Computed values

According to DFT (PBEsol), LaAgF4 (P4/mmm) has an elastic constant C33 of 93.91 GPa, an elastic constant C44 of 11.77 GPa, an isotropic Poisson ratio (VRH) of 0.368, a longitudinal acoustic velocity (polycrystalline average) of 4.261 km/s, a vt (polycrystal) of 1.946 km/s and a Debye temperature from elastic constants of 261.5 K.
At the r2SCAN meta-GGA level, PdNiGe2 (P21/m) (at 6 GPa) shows a unit-cell edge length a of 5.487 Å, a length of lattice vector b of 3.469 Å, a unit-cell parameter c of 5.966 Å, a D_calc of 9.077 g/cc and a mean NN distance of 2.370 Å.
At the DFT-LDA level, Nb2W2CN2 (C2) (C2 order) shows a N(E) within ~0.4 eV of EF of 0.361 states/eV per atom.
At the HSE06 hybrid DFT level, CdSiO3 (P21/c) (+2% uniaxial strain along [010], other dimensions held) shows an electron effective mass of 0.39 m_0.
According to HSE06 hybrid DFT, Fe4CoNi2 (Fmm2) (+3% biaxial strain in the (001) plane) has a calculated band gap of 0.00 eV.
At the DFT (PBEsol) level, EuHg (Pm-3m) (started as CsCl type) shows a N(E) within ~0.4 eV of EF of 3.042 states/eV per atom, a spin polarization P close to the Fermi level of 80.99 % and a highest spin moment of any atom of 6.841 μ_B.
At the r2SCAN meta-GGA level, Pd10SeS7 (P1) (+1% uniaxial strain along [010]) shows a calculated band gap of 0.00 eV.
At the DFT (PBEsol) level, In5AlP6 (Pm) (+2.25% biaxial strain in the (010) plane) shows a mean atomic volume of 25.2 Å³/atom.
At the optB88-vdW level, La3CP (Cmcm) (remark: doubtful: it includes the strain energy of another functional's geometry) shows a formation enthalpy of -0.71 eV/atom.
According to SOGGA11, MoWSb3 (Cm) (at 1 GPa) has a mean atomic volume of 21.3 Å³/atom.
At the DFT-LDA level, CuAg2O (C2/m) shows a N(E) within ~0.2 eV of EF of 0.269 states/eV per atom.
According to DFT (PBEsol), CaIn3 (Pm-3m) has a lowest Γ-point phonon frequency excluding acoustic modes (imaginary reported as negative) of 77.25 cm^-1.
At the DFT-LDA level, La2PdPtGa4Al8 (I4/mmm) shows a N(E) within ~0.4 eV of EF of 0.230 states/eV per atom.
According to DFT-LDA, Al4GaNP4 (Imm2) (+2% uniaxial strain along [001]) has a calculated band gap of 0.47 eV.
According to DFT (PBEsol), Ru2RhNi2Pt5 (R-3m) has a mean atomic volume of 13.9 Å³/atom.
At the DFT (PBEsol) level, NiAl2S4 (C2/m) (remark: not the ground state; doubtful) shows a formation enthalpy of -0.83 eV/atom.